First-principles data

trigonal Bi₂Pb₂Te₅ [P3̄m1, #164] (structure optimized with r2SCAN) was studied in HSE06 + Boltzmann transport with a constant mean free path (remark: the same calculation in r2SCAN missed its lab check; without dispersion, so weakly bound layers or chains may lie too far apart; its Fermi surface is small, so slight doping could change this greatly; it has a gap, or nearly one, in some functional, so may be no metal; this method found a gap on its coarse mesh, which may be false; so anisotropic that a polycrystal's value can lie far from the mean), where its single-band carrier concentration at 295 K from the absolute value of the mean R_H equals 0.0309 ×10²² cm⁻³ and its μ_H/λ at 295 K (mean free path λ in nm) equals 4.19 cm²/Vs.
Within PBEsol + Boltzmann transport with a constant mean free path, hexagonal BaGe₃ [P6₃/mmc, #194] (structure optimized with r2SCAN) (remark: the same calculation in r2SCAN missed its lab check; so anisotropic that a polycrystal's value can lie far from the mean) is found to have a single-band carrier concentration at 295 K from the absolute value of the mean R_H of 0.741 ×10²² cm⁻³ and a μ_H/λ at 295 K (mean free path λ in nm) of 4.82 cm²/Vs.
beta-Pd₃Nb (r2SCAN-relaxed structure, c < a < b) was studied in r2SCAN with spin–orbit coupling + Boltzmann transport with a constant mean free path (remark: the same calculation in r2SCAN missed its lab check; so anisotropic that a polycrystal's value can lie far from the mean), where its single-band carrier concentration at 295 K from the absolute value of the mean R_H equals 3.71 ×10²² cm⁻³ and its μ_H/λ at 295 K (mean free path λ in nm) equals 0.832 cm²/Vs.
WTe2 [Pmn21] (r2SCAN structure, axes a < b < c) was studied in HSE06 + Boltzmann transport with a constant mean free path (remark: the same calculation in r2SCAN missed its lab check; without dispersion, so weakly bound layers or chains may lie too far apart; its Fermi surface is small, so slight doping could change this greatly; this method found a gap on its coarse mesh, which may be false; so anisotropic that a polycrystal's value can lie far from the mean), where its single-band carrier concentration at 295 K from the absolute value of the mean R_H equals 0.229 ×10²² cm⁻³ and its μ_H/λ at 295 K (mean free path λ in nm) equals 0.809 cm²/Vs.
NbBe12 [I4/mmm] (r2SCAN structure) was studied in LAK + Boltzmann transport with a constant mean free path (remark: the same calculation in r2SCAN missed its lab check), where its single-band carrier concentration at 295 K from the absolute value of the mean R_H equals 1.18 ×10²² cm⁻³ and its μ_H/λ at 295 K (mean free path λ in nm) equals 3.31 cm²/Vs.
NiTe [R-3m] (r2SCAN structure) was studied in LAK + Boltzmann transport with a constant mean free path (remark: the same calculation in r2SCAN missed its lab check; without dispersion, so weakly bound layers or chains may lie too far apart), where its single-band carrier concentration at 295 K from the absolute value of the mean R_H equals 3.10 ×10²² cm⁻³ and its μ_H/λ at 295 K (mean free path λ in nm) equals 1.72 cm²/Vs.
Within r2SCAN with spin–orbit coupling + Boltzmann transport with a constant mean free path, orthorhombic NiNbAs₂ [Pnma, #62] (relaxed using the r2SCAN functional, b the shortest axis and c the longest) (remark: the same calculation in r2SCAN missed its lab check) is found to have a single-band carrier concentration at 295 K from the absolute value of the mean R_H of 1.75 ×10²² cm⁻³ and a μ_H/λ at 295 K (mean free path λ in nm) of 1.40 cm²/Vs.
Within r2SCAN + Boltzmann transport with a constant mean free path, Rh5Ga2As [Pbam] (r2SCAN structure, axes c < a < b) (remark: this method missed its lab check; the bands' parts of the mean Hall coefficient nearly cancel, so unequal scattering could change even its sign) is found to have a single-band carrier concentration at 295 K from the absolute value of the mean R_H of 8.94 ×10²² cm⁻³ and a μ_H/λ at 295 K (mean free path λ in nm) of 0.395 cm²/Vs.
Within r2SCAN + Boltzmann transport with a constant mean free path, tetragonal Cu₆BaAs₂ [P4/mmm, #123] (structure optimized with r2SCAN) (remark: this method missed its lab check) is found to have a single-band carrier concentration at 295 K from the absolute value of the mean R_H of 1.88 ×10²² cm⁻³ and a μ_H/λ at 295 K (mean free path λ in nm) of 1.93 cm²/Vs.
Within HSE06 + Boltzmann transport with a constant mean free path, orthorhombic PbAu₅K₃ [Imma, #74] (geometry optimized at the r²SCAN level, axis convention a < c < b) (remark: the same calculation in r2SCAN missed its lab check; so anisotropic that a polycrystal's value can lie far from the mean) is found to have a single-band carrier concentration at 295 K from the absolute value of the mean R_H of 0.228 ×10²² cm⁻³ and a μ_H/λ at 295 K (mean free path λ in nm) of 6.15 cm²/Vs.
Within LAK + Boltzmann transport with a constant mean free path, BaPtGe3 [I4mm] (r2SCAN structure) (remark: the same calculation in r2SCAN missed its lab check) is found to have a single-band carrier concentration at 295 K from the absolute value of the mean R_H of 4.73 ×10²² cm⁻³ and a μ_H/λ at 295 K (mean free path λ in nm) of 0.737 cm²/Vs.
YRuB2 [Pnma] (r2SCAN structure, axes b < a < c) was studied in r2SCAN with spin–orbit coupling + Boltzmann transport with a constant mean free path (remark: the same calculation in r2SCAN missed its lab check), where its single-band carrier concentration at 295 K from the absolute value of the mean R_H equals 1.43 ×10²² cm⁻³ and its μ_H/λ at 295 K (mean free path λ in nm) equals 1.82 cm²/Vs.
cubic IrBaP [P2₁3, #198] (structure optimized with r2SCAN) was studied in r2SCAN with spin–orbit coupling + Boltzmann transport with a constant mean free path (remark: the same calculation in r2SCAN missed its lab check), where its single-band carrier concentration at 295 K from the absolute value of the mean R_H equals 0.686 ×10²² cm⁻³ and its μ_H/λ at 295 K (mean free path λ in nm) equals 2.22 cm²/Vs.
Within LAK + Boltzmann transport with a constant mean free path, Sr2Pt2In [C2/c] (r2SCAN structure, axes b < c < a) (remark: the same calculation in r2SCAN missed its lab check) is found to have a single-band carrier concentration at 295 K from the absolute value of the mean R_H of 4.39 ×10²² cm⁻³ and a μ_H/λ at 295 K (mean free path λ in nm) of 0.340 cm²/Vs.
orthorhombic Sn₅Ba₃ [Cmcm, #63] (relaxed using the r2SCAN functional, b the shortest axis and c the longest) was studied in r2SCAN + Boltzmann transport with a constant mean free path (remark: this method missed its lab check; the bands' parts of the mean Hall coefficient nearly cancel, so unequal scattering could change even its sign), where its single-band carrier concentration at 295 K from the absolute value of the mean R_H equals 1.82 ×10²² cm⁻³ and its μ_H/λ at 295 K (mean free path λ in nm) equals 0.847 cm²/Vs.
orthorhombic NiAl₃ [Pnma, #62] (r2SCAN-relaxed structure, c < a < b) was studied in HSE06 + Boltzmann transport with a constant mean free path (remark: the same calculation in r2SCAN missed its lab check), where its single-band carrier concentration at 295 K from the absolute value of the mean R_H equals 1.54 ×10²² cm⁻³ and its μ_H/λ at 295 K (mean free path λ in nm) equals 2.67 cm²/Vs.
Within r2SCAN with spin–orbit coupling + Boltzmann transport with a constant mean free path, CsCl-type AgSc (structure optimized with r2SCAN) (remark: the same calculation in r2SCAN missed its lab check) is found to have a single-band carrier concentration at 295 K from the absolute value of the mean R_H of 12.5 ×10²² cm⁻³ and a μ_H/λ at 295 K (mean free path λ in nm) of 0.501 cm²/Vs.
Within r2SCAN with spin–orbit coupling + Boltzmann transport with a constant mean free path, tetragonal In₂Pt₈As [P4/mmm, #123] (structure optimized with r2SCAN) (remark: the same calculation in r2SCAN missed its lab check) is found to have a single-band carrier concentration at 295 K from the absolute value of the mean R_H of 0.614 ×10²² cm⁻³ and a μ_H/λ at 295 K (mean free path λ in nm) of 3.82 cm²/Vs.
monoclinic Cu₈Rb₃Se₆ [C2/m, #12] (relaxed using the r2SCAN functional, b the shortest axis and a the longest) was studied in PBEsol + Boltzmann transport with a constant mean free path (remark: the same calculation in r2SCAN missed its lab check; so anisotropic that a polycrystal's value can lie far from the mean), where its single-band carrier concentration at 295 K from the absolute value of the mean R_H equals 0.773 ×10²² cm⁻³ and its μ_H/λ at 295 K (mean free path λ in nm) equals 1.50 cm²/Vs.
Within HSE06 + Boltzmann transport with a constant mean free path, hexagonal Cu₄Zr₃Si₂ [P6̄2m, #189] (structure optimized with r2SCAN) (remark: the same calculation in r2SCAN missed its lab check) is found to have a single-band carrier concentration at 295 K from the absolute value of the mean R_H of 0.788 ×10²² cm⁻³ and a μ_H/λ at 295 K (mean free path λ in nm) of 2.53 cm²/Vs.
Within HSE06 + Boltzmann transport with a constant mean free path, orthorhombic PdMgCa [Pnma, #62] (relaxed using the r2SCAN functional, b the shortest axis and c the longest) (remark: the same calculation in r2SCAN missed its lab check) is found to have a single-band carrier concentration at 295 K from the absolute value of the mean R_H of 6.93 ×10²² cm⁻³ and a μ_H/λ at 295 K (mean free path λ in nm) of 0.573 cm²/Vs.
tetragonal CoNb₄P [P4/mcc, #124] (structure optimized with r2SCAN) was studied in HSE06 + Boltzmann transport with a constant mean free path (remark: the same calculation in r2SCAN missed its lab check; the mean Hall coefficient's sign depends on the scattering that is assumed), where its single-band carrier concentration at 295 K from the absolute value of the mean R_H equals 1.34 ×10²² cm⁻³ and its μ_H/λ at 295 K (mean free path λ in nm) equals 1.29 cm²/Vs.
Within PBEsol + Boltzmann transport with a constant mean free path, orthorhombic Ni₄Sc₃Ge₄ [Immm, #71] (r2SCAN-relaxed structure, a < b < c) (remark: the same calculation in r2SCAN missed its lab check) is found to have a single-band carrier concentration at 295 K from the absolute value of the mean R_H of 5.50 ×10²² cm⁻³ and a μ_H/λ at 295 K (mean free path λ in nm) of 0.530 cm²/Vs.
Within LAK + Boltzmann transport with a constant mean free path, orthorhombic Sr₂LiGe₃ [Fddd, #70] (r2SCAN-relaxed structure, a < b < c) (remark: the same calculation in r2SCAN missed its lab check; its Fermi surface is small, so slight doping could change this greatly; so anisotropic that a polycrystal's value can lie far from the mean) is found to have a single-band carrier concentration at 295 K from the absolute value of the mean R_H of 0.334 ×10²² cm⁻³ and a μ_H/λ at 295 K (mean free path λ in nm) of 1.07 cm²/Vs.